DFT results

When the (001) surface of Ca2VN3 (C2/c) (17.2 Å film) is calculated with PBE, the calculated band gap is 1.6 eV.

When monoclinic ordered WS0.5Se1.5 (P2/m) is calculated with HSE06@PBE, the calculated band gap is 1.2 eV.